[HSE06+rVV10 on r²SCAN+rVV10 geometries] one Au atom on free-standing monolayer 1H-MoS2 with two S vacancies, one in each face and as close as they can be (remark: not checked against measurements): Eb for penetration through the sheet, from the landing site = 3.09 eV